Simulation summary

At the r²SCAN+rVV10 level, the ligand transfer O* + CCl4 → O-CCl3* + Cl*, which hands Cl to a top Sc atom (originally bonded to 5 O) on bare bixbyite Sc2O3(111) (1.67 nm² cell) shows a ZPE correction to the adsorption energy before reaction of 0.02 eV.
At the TASK on r²SCAN geometries level, La-doped cubic SrTiO3 (Pm-3m) with 12.5% of the Sr sites substituted (2.1×10²¹ cm⁻³) (periodic dopants in charge state q = 0, undoped lattice parameters from r2SCAN, w/o SOC) (remark: not checked against measurements; forms that distort the whole host were lower) shows a mean energy of the La f level in the conduction band (above the valence band edge) of 5.48 eV, a bottom of the La f level in the conduction band (above the valence band edge) of 5.20 eV, a top of the La f level in the conduction band (above the valence band edge) of 5.61 eV, a filling of the La f level in the conduction band of 0.0 % and a share on La of the La f level in the conduction band of 82 %.
At the r2SCAN meta-GGA level, vanadium incorporated on the Si sublattice in Ti3SiC2 [No. 194] shows a V Bader charge of 0.06 e, an atomic magnetic moment of vanadium of 1.54 Bohr magnetons, a relaxation volume ΔV_rel of 4.2 Å³, a shortest vanadium-titanium distance of 2.75 Å and a shortest vanadium-silicon distance of 2.84 Å.
At the PBEsol on HSE06 geometries level, Co incorporated on the Si sublattice (Co_Si) in 3C-SiC [No. 216] (3C polytype, charge 0, spin 1/2, about Cs symmetry, nucleus: Si with 4 C at 1.88 to 1.90 Å, 3.08 Å from the atom with the most spin, mean of 2 alike, the higher in isotropic coupling's size of 2 such) (remark: another electronic state than HSE06's) shows an integrated spin magnetization in the atom's Voronoi volume of 0.005 electrons.
According to r²SCAN+rVV10 on rev-vdW-DF2 geometries, an ordered monolayer of the amine C10H6F17N (R-NH2 → RNH2*, R = 1H,1H,2H,2H-perfluorodecyl) on bare tetragonal SrTiO3(001), TiO2-ended (2.2 molecules per nm², 2 per cell) (remark: this kind of calculation missed its lab check; such changes were mostly too negative) has a work function change upon coating (vacuum level shift, no band bending) of -0.95 eV.
According to r2SCAN meta-GGA, an O atom (bonded to 1 In and 2 Ga; to 3 Ga without the defect; 2.63 Å from the defect) at an O vacancy holding one H (charge -1; as H on metal; the missing O was bonded to 1 In, 1 Ga and 1 Zn; nearest metals Zn at 1.7 Å, In at 1.9 Å, Ga at 2.3 Å, Ga at 2.6 Å and Ga at 3.1 Å) in amorphous InGaZnO4 (remark: such values missed their lab check; a learned potential made the glass; it may ionize in a larger cell; metals trap two of the electrons, and in HSE06 such forms are almost never as stable as charge +1) has a ¹⁷O quadrupolar coupling constant C_Q of 5.51 MHz and an electric-field-gradient (EFG) asymmetry η of 0.69.
At the r2SCAN meta-GGA level, t-HfO2 (space group P42/nmc) with 1.56% of the anion sites occupied by S (no applied stress or strain, modeled with a Hf32O63S cell) (remark: the same calculation in r2SCAN+rVV10 missed its lab check; the tetragonal cell is distorted, and is tetragonal only on average; the cell is held, and may deform if free; functionals disagree widely) shows a mean strain-clamped static permittivity, electronic plus ionic of 34.5, a smallest eigenvalue of the static εr tensor at zero strain change of 14.8, an ε2^S (static, ε1^S ≤ ε2^S ≤ ε3^S, principal values) of 22.4 and a maximum principal value of the clamped static dielectric tensor (constant strain) of 66.3.
According to r2SCAN meta-GGA, O diffusion along the Σ17 (530)[001] symmetric tilt grain boundary in bcc Mo (remark: this method missed its lab check) has a ΔE_seg (reference: most stable solute site in bulk Mo, negative = segregation favored) of -2.29 eV.